{"compound": "CuInP2S6-type AgBiP2S6 monolayer", "system": "nonpolar reference, at the polar phase's lattice", "method": "LDA", "remark": "not checked against measurements", "ΔE relative to the polar state [meV per 10-atom cell]": 27.77}